Simulation summary

Within r2SCAN+rVV10, the reaction Zr* + F* + Ga(NMe2)3(g) → Zr(NMe2)* + GaF(NMe2)2(g) at a top Zr atom (originally bonded to 6 F; already out on the surface, 6.4 Å from its lattice site) on m-ZrO2(-111) fluorinated to 18.0 F per nm² (restructured surface, 1.33 nm² supercell) (remark: not checked against measurements; includes a rearrangement of the surface; the surface has many rebuilt forms, and lower ones may exist; the surface is metastable, as it has a lower form) is found to have an energy of reaction for ligand uptake of -0.01 eV.